First-principles data

Task: estimate the PET-MAD-S 1.6 (machine-learned potential) result for B1 zirconium(IV) carbide.
Answer: longitudinal speed of sound in a polycrystal 8.010 km/s, transverse speed of sound in a polycrystal 4.887 km/s and elastic Debye temperature 680.4 K
In the lab, ZrC (Fm-3m) shows a longitudinal speed of sound of 8.24 km/s (298 K) and a Debye temperature of 690 K (NaCl type, from elastic constants).